Computed values

Compound  Space group  Method  Shear modulus [GPa]  Elastic modulus [GPa]
Lu<sub>2</sub>Ru<sub>6</sub>Sn<sub>3</sub>W  #71  r2SCAN meta-GGA  107  272
alpha-Mg2P2O7  P21/c  r2SCAN meta-GGA  68  171
N<sub>2</sub>NiW  #194  r2SCAN meta-GGA  160.4  408
BiHg3Se3SBr  P63mc  r²SCAN+rVV10  15  40
MnMoO<sub>4</sub>Sc  #74  r²SCAN+U  52  142
Nb<sub>2</sub>SiSn<sub>2</sub>Zr<sub>3</sub>  #63  r2SCAN meta-GGA  69  176
Sr2RhCu2  Immm  r2SCAN meta-GGA  23  62
Ba<sub>10</sub>Ni<sub>5</sub>O<sub>17</sub>  #12  r2SCAN meta-GGA  42  108
CaCd7Al4As4S8  Cm  r²SCAN+rVV10  16  44
F<sub>6</sub>FeMn<sub>2</sub>  #136  r2SCAN meta-GGA  30  82
Cu3Ir4O12  Im-3  r²SCAN+U  88  236
ordered AsTeI<sub>0.25</sub>Cl<sub>0.75</sub>  #160  r²SCAN+rVV10  15  37
Co<sub>7</sub>H  #166  r2SCAN meta-GGA  105  269
C<sub>2</sub>FeY  #38  r2SCAN meta-GGA  94  234
AlAsBeTe  #31  r²SCAN+rVV10  43  107
Al4(P2S6)3  C2  r²SCAN+rVV10  22  54